First-principles data

crystal, system, functional, remark, nuclear quadrupole coupling constant C_Q of ⁶⁷Zn [MHz]
InGaZnO4 in the amorphous state, "Zn atom (bonded to 4 O; 3.78 Å from the defect) at interstitial H (charge -1; as H on metal; nearest metals Zn at 1.7 Å, Zn at 1.7 Å, In at 2.6 Å, Ga at 3.3 Å and Zn at 3.3 Å)", HSE06 on r2SCAN geometries, such values missed their lab check; a learned potential made the glass; usually not the lowest form at this charge, -29.4